DFT results

vacant Ge site near the boundary between HfO2 and a Ge(001) substrate, HfO2/Ge(001) interface 1 at the upper face of the Ge, 3.2 Å deep in Ge, site with Ge coordination number 4; HSE06 (remark: one site in one model; includes a wider rearrangement of the stack; an unsure charge correction; this method missed its lab check); unrelaxed charge transition level (+2 → +1, initial-state geometry) with respect to the valence band top of Ge 0.70 eV; E_rel (q: +2 → +1, after the vertical transition) 0.15 eV; unrelaxed charge transition level (+1 → +2, initial-state geometry) with respect to the valence band top of Ge 0.43 eV; E_rel (q: +1 → +2, after the vertical transition) 0.12 eV; total mass-weighted displacement, +2/+1 2.8 amu^½ Å
vacant Ge site near the boundary between SiO2 and a Ge(001) substrate, Δz = 2.0 Å into Ge from interface 1, site with coordination 4 (all Ge); HSE06 (remark: one site in one model; a metastable level; not converged with the cell's size; this method missed its lab check); unrelaxed charge transition level (-1 → -2, initial-state geometry) with respect to the valence band top of Ge 0.42 eV; E_rel (q: -1 → -2, after the vertical transition) 0.32 eV; unrelaxed charge transition level (-2 → -1, initial-state geometry) with respect to the valence band top of Ge -0.01 eV; E_rel (q: -2 → -1, after the vertical transition) 0.11 eV; total mass-weighted displacement, -1/-2 4.0 amu^½ Å
oxygen vacancy near the interface of germanium (111) with GeO2, layer: amorphous GeO2, distance from interface 1: 0.6 Å, bonded atoms: 2 Ge; HSE06 (remark: one site in one model; one charge is only metastable; this method missed its lab check); unrelaxed charge transition level (-1 → 0, initial-state geometry) with respect to the valence band top of Ge 0.65 eV; E_rel (q: -1 → 0, after the vertical transition) 0.40 eV; total mass-weighted displacement, 0/-1 7.5 amu^½ Å